crystal  case  functional  remark  initial-state chemical shift of the Ga 1s binding energy from its mean in the defect-free film [eV]  change in the atom's initial-state Ga 1s binding energy on introducing the defect [eV]
amorphous ternary oxide containing gallium and zinc in a mole ratio of 1 to 1  Ga atom (bonded to 4 O; 3.31 Å from the defect) at an O vacancy (charge +2; the missing O was bonded to 2 Ga and 1 Zn; nearest metals Zn at 1.5 Å, Ga at 2.1 Å, Ga at 2.9 Å, Zn at 3.1 Å and Ga at 3.3 Å)  r2SCAN meta-GGA  not checked against measurements; a learned potential made the glass; includes a lasting rearrangement of the glass; without the cell's charged background, about 0.2 eV higher per unit of positive charge; with the core hole its sign may differ  -0.32  -0.15
amorphous ternary oxide containing gallium and zinc in a mole ratio of 5 to 1  Ga atom (bonded to 4 O; 2.87 Å from the defect) at an O vacancy holding two H (charge +2; as one H on metal and a hydroxyl; the missing O was bonded to 2 Ga and 1 Zn; nearest metals Ga at 1.8 Å, Ga at 2.1 Å, Zn at 2.5 Å, Ga at 2.9 Å and Ga at 3.1 Å)  r2SCAN meta-GGA  not checked against measurements; a learned potential made the glass; without the cell's charged background, about 0.2 eV higher per unit of positive charge; with the core hole its sign may differ  0.18  0.15
amorphous ternary oxide containing indium and gallium in a mole ratio of 1 to 5  Ga atom (bonded to 5 O; 3.94 Å from the defect) at an O vacancy holding one H (charge -1; as H on metal; the missing O was bonded to 1 In and 2 Ga; nearest metals Ga at 1.3 Å, Ga at 2.0 Å, In at 2.2 Å, Ga at 3.5 Å and Ga at 3.6 Å)  r2SCAN meta-GGA  not checked against measurements; a learned potential made the glass; metals trap two of the electrons, and in HSE06 such forms are almost never as stable as charge +1; without the cell's charged background, about 0.2 eV higher per unit of positive charge; with the core hole its sign may differ  -0.41  -0.07